Calculated properties

GGA-PBEsol run on SrAl2Ge2O8 (P-3, no. 147) finished: formation energy = -2.49 eV/atom
HSE run on In2GaAs3 (P3m1) (remark: doubtful: it includes the strain energy of another functional's geometry) finished: formation energy = -0.38 eV/atom
r²SCAN run on RuRhNiAl3 (P4mm, no. 99) finished: formation energy = -0.89 eV/atom
HSE run on VCrIr3Mn3 (P-6m2, no. 187) (remark: doubtful: a missing or small moment may come from starting with too little spin, or none) finished: formation energy = 0.78 eV/atom